BaPbSn₂O₆ in P4/mmm, no. 123
functional: DFT (PBE)
lattice parameter a: 4.154 Å
lattice parameter c: 8.299 Å
calculated density: 7.861 g/cc
average nearest-neighbor distance: 2.243 Å

4H-SiC in P63mc
functional: r2SCAN meta-GGA
lattice parameter a: 3.077 Å
lattice parameter c: 10.07 Å
calculated density: 3.225 g/cc
average nearest-neighbor distance: 1.884 Å
observed: a = 3.08 Å (4H, may contain about 1 at% Al, X-ray diffraction), density 3.2 g/cm³ (4-layer polytype, ceramic, sintered, mixed 4H/6H, powder with 1.69 wt% O)

ordered NaCl₀.₆I₀.₄ in C2/m, no. 12
functional: DFT (PBE)
calculated minimum direct energy gap: 3.519 eV

Na2KScF6 in Fm-3m
functional: r2SCAN meta-GGA
remark: doubtful: it includes the strain energy of another functional's geometry
formation energy per atom: -3.31 eV atom⁻¹

PtPdSi2 in Pmc21, +3% shear strain between [010] and [100]
functional: DFT (PBE)
average nearest-neighbor distance: 2.441 Å
shortest center-to-vertex distance in the Si coordination polyhedron: 2.428 Å
distance from silicon to the furthest atom in its first coordination sphere: 2.904 Å

GaAlO3 in Pm-3m
functional: DFT (PBE)
volume per atom: 9.9 Å3/atom

Ta₄Nb₄SiCN₄ in C222, no. 21, biaxially strained by -3% in the (001) plane
functional: DFT (PBEsol)
lattice parameter a: 6.118 Å
cell parameter along the b axis: 8.588 Å
lattice parameter c: 6.576 Å
calculated density: 11.45 g/cc
average nearest-neighbor distance: 2.103 Å
shortest center-to-vertex distance in the C coordination polyhedron: 2.096 Å

In₄GaAlAs₆ in P3m1, no. 156, biaxially strained by +1.6% in the (0001) plane
functional: HSE06 hybrid DFT
calculated energy gap: 0.69 eV

Sc4Ga3BN8 in Pm, at 1.5 GPa
functional: HSE06 hybrid DFT
calculated minimum direct energy gap: 3.340 eV

ordered Zr₀.₇₅Hf₀.₂₅O₂ in P4/mmm, no. 123, under 6 GPa
functional: r2SCAN meta-GGA
calculated minimum direct energy gap: 3.985 eV

BaTi2O5 in C2, -2.4% biaxial strain in the (100) plane
functional: PET-OMat-S+D3(BJ) (machine-learned potential)
energy relative to the unstrained structure: 11.00 meV atom⁻¹
avg. in-plane stress (+ = tension): -6.024 GPa

Te2MoO9 in P4/mmm, at 2.5 GPa
functional: DFT (PBE)
D(E) averaged from about 0.4 eV below to about 0.4 eV above E_F: 0.178 states/eV per atom